Simulation summary

Within transition-state theory on ωB97M-V//r2SCAN+rVV10, the reaction HfCl4 → HfCl3* + Cl* at a full inhibitor layer of 1,2-ethanedithiol (bound by ethanedithiol + OH* → C2H5S2* + H2O; 3.3 per nm²) on amorphous HfO2 with 6.7 OH per nm² (1.19 nm² cell, gas at 10 Pa) (remark: not checked against measurements; one patch of a glass that a learned potential made; with estimated vibrations) is found to have a log10 k_fwd (k_fwd in s⁻¹, adsorbed reactant) at 250 °C of 3.3.